At the PET-OMat-S (machine-learned potential) level, AlN4Sc2Y [P1, triclinic] shows an E_form of -1.60 eV per atom.
At the PBE+D3(BJ)-ATM level, Y2InN3 [P-3m1] shows a total (electronic + ionic) dielectric constant of 43.3.